rhombohedral Ti₂WB₂C₂ (R-3m) by linear response in r²SCAN -> electron-phonon mass enhancement parameter λ 0.54
Cd2Si3Se7S (Cm) by HISS -> calculated HISS band gap 3.29 eV, calculated E_g^dir − E_g (HISS) 0.41 eV
griceite (LiF) by r2SCAN -> static k value 8.5; vs lab value: static permittivity = 9.1 (single crystal, 298 K, 1 kHz to 10 GHz)
CsGaP2 (P21) by r2SCAN -> magnetization M 0.00 Bohr magnetons per atom
MgCd2ZnAs4 (P21), (11-1) surface by r2SCAN -> surface energy γ 0.56 J/m^2
Bi2PTe3IBr2 (Cm) by r²SCAN with spin-orbit coupling -> valence-band-edge spin splitting calculated with r²SCAN 160 meV, r²SCAN linear spin-splitting constant α_VBM 2.03 eV Å, proportion of Rashba-type spin texture at the VB edge calculated with r²SCAN 99 %, r2SCAN share of the spin texture along one axis near the VBM 60 %, overall single-axis fraction of the VBM spin texture (r2SCAN) 58 %
rhombohedral BaTiO₃ (R3m) by QSGW with the vertex -> vertex-corrected QSGW band gap 4.74 eV, minimum direct band gap from QSGW with vertex corrections 5.15 eV; vs lab value: BaTiO3 (tetragonal, P4mm): band gap = 3.3 eV, smallest direct gap = 3.05 eV (single crystal, 298 K, from k^2 extrapolation, optical absorption edge)
(001)-oriented orthorhombic Ag₂GaVO₂(AsO₄)₂ surface (Pna2₁) by r²SCAN+rVV10 (remark: may be polar) -> surface energy γ 0.85 J/m^2